wurtzite GaN, manganese–zinc complex (Mn_Ga–Zn_Ga), charge -1, spin 2, about Cs symmetry, nucleus: Ga with 4 N at 1.92 to 1.96 Å, 3.16 Å from the atom with the most spin, mean of 2 alike by HSE06 => nuclear quadrupole coupling constant (NQCC) of gallium-69 -10.7 MHz, ηQ 0.15, site spin magnetisation (Voronoi-cell integration) 0.007 electrons, atomic s spin population ρs (PAW sphere) 0.002 electrons, p-projected spin magnetization within the atom's PAW sphere 0.003 electrons, Nd↑ − Nd↓ in the atom's PAW sphere 0.002 electrons
monoclinic Ga2O3, carbon–germanium complex (C_O–Ge_Ga), charge 0, spin 1/2, on the Ga site with 4 O at a mean 1.84 Å and the O site with 3 Ga at a mean 1.87 Å, about C1 symmetry, nucleus: Ga with 1 C at 1.93 Å and 5 O at 1.97 to 2.20 Å, 1.93 Å from the atom with the most spin by DD-PBE0 on HSE06 geometries => nuclear quadrupole coupling constant (NQCC) of gallium-69 -53.5 MHz, site spin magnetisation (Voronoi-cell integration) 0.001 electrons